First-principles data

Ti(CH3)2 adsorbed on Al-terminated Al3Ti(110) by rev-vdW-DF2 => d_min(Ti_ads-Ti_surf) 2.57 Å, shortest Ti–Al bond length between adsorbate and surface 2.74 Å, shortest C–Al bond length between adsorbate and surface 2.21 Å, length of the Ti–C bond in the adsorbed state 2.18 Å, longest C-H bond length in the adsorbate 1.12 Å
TiHCpCl2 adsorbed on Al-terminated γ-TiAl(110) by rev-vdW-DF2 => d_min(Ti_ads-Ti_surf) 2.96 Å, shortest Ti–Al bond length between adsorbate and surface 3.01 Å, shortest Cl–Al bond length between adsorbate and surface 2.28 Å, shortest H–Al bond length between adsorbate and surface 1.91 Å, shortest H–Ti bond length between adsorbate and surface 1.91 Å, longest Ti-C bond length in the adsorbate 2.44 Å